Formula, Symmetry, Case, Functional, Remark, Result
SnBa4S5, I4, (130) facet, band alignment in G0W0 (on r2SCAN's bands), -, ionisation energy by G0W0 at the most stable face 4.94 eV; electron affinity by G0W0 at the most stable face 1.81 eV
Al4SnO7, Pmn21, (100) surface, band alignment in G0W0 (on r2SCAN's bands), edges about 0.7 eV deeper on a face of like energy, ionisation energy by G0W0 at the most stable face 7.99 eV; electron affinity by G0W0 at the most stable face 1.91 eV
Sc2Ge2O7, Fd-3m, (110) facet, band alignment in G0W0 (on r2SCAN's bands), -, ionisation energy by G0W0 at the most stable face 8.42 eV; electron affinity by G0W0 1.96 eV
TiBa2S4, Pnma, (001) facet, band alignment in G0W0 (on r2SCAN's bands), -, ionisation energy by G0W0 at the most stable face 5.69 eV; electron affinity by G0W0 2.14 eV
Al2CaSb2O7, R32, (10-11) facet, band alignment in G0W0 (on r2SCAN's bands), edges about 0.8 eV deeper on a face of like energy, ionisation energy by G0W0 at the most stable face 7.17 eV; electron affinity by G0W0 at the most stable face 1.73 eV
ZnMg3Te4, I-42m, (110) facet, band alignment in G0W0 (on r2SCAN's bands), -, ionisation energy by G0W0 at the most stable face 6.97 eV; electron affinity by G0W0 3.30 eV
ZnMg2Te3, Cc, (010) facet, band alignment in G0W0 (on r2SCAN's bands), -, ionisation energy by G0W0 at the most stable face 6.90 eV; electron affinity by G0W0 3.37 eV
GePN3, P21, (100) facet, band alignment in G0W0 (on r2SCAN's bands), about 1.4 eV less on a face of like energy, ionisation energy by G0W0 at the most stable face 9.73 eV; electron affinity by G0W0 3.68 eV
Hg2Mg3Se5, I-4m2, (001) facet, band alignment in G0W0 (on r2SCAN's bands), -, ionisation energy by G0W0 at the most stable face 6.51 eV; electron affinity by G0W0 4.80 eV
AlLa3O6, Cmc21, (110) facet, band alignment in G0W0 (on r2SCAN's bands), -, ionisation energy by G0W0 at the most stable face 6.12 eV; electron affinity by G0W0 -0.75 eV
Al2InN3, Cmc21, (100) facet, band alignment in G0W0 (on r2SCAN's bands), -, ionisation energy by G0W0 at the most stable face 6.98 eV; electron affinity by G0W0 3.04 eV
KNbOI4, C2, (100) surface, band alignment in G0W0 (on r2SCAN's bands), -, ionisation energy by G0W0 at the most stable face 7.24 eV; electron affinity by G0W0 5.36 eV
HfMgO3, R3c, (11-20) facet, band alignment in G0W0 (on r2SCAN's bands), about 0.4 eV less on a face of like energy, ionisation energy by G0W0 at the most stable face 9.06 eV; electron affinity by G0W0 at the most stable face 1.34 eV
Li2SrSiO4, P3121, (10-10) surface, band alignment in G0W0 (on r2SCAN's bands), -, ionisation energy by G0W0 at the most stable face 6.63 eV; electron affinity by G0W0 at the most stable face -1.24 eV
Ca3BO3As, P63/mmc, (10-12) facet, band alignment in G0W0 (on r2SCAN's bands), -, ionisation energy by G0W0 at the most stable face 4.08 eV; electron affinity by G0W0 0.37 eV
HgMg4S5, R3m, (11-20) facet, band alignment in G0W0 (on r2SCAN's bands), -, ionisation energy by G0W0 at the most stable face 6.73 eV; electron affinity by G0W0 4.00 eV